Simulation summary

Crystal & Symmetry & System & Method & Remark & Result \\
\hline
monoclinic hafnium oxide & P2$_1$/c, No. 14 & Rh$_\text{i}$, spin-polarized, total moment 0 μB at charge state +3 and 1 μB at charge state +2 & hybrid DFT (HSE06) & a lower electronic state was found; such barriers missed their lab check, and real ones can be far lower & Marcus barrier for electron capture in charge state +3 0.76 eV \\
beta-silicon nitride & - & Mg$_\text{Si}$, spin-polarized, total moment 1 μB at charge state -1 and 0 μB at charge state -2 & HISS & such barriers missed their lab check, and real ones can be far lower & activation barrier for capture of a hole at charge -2, Marcus model 0.20 eV \\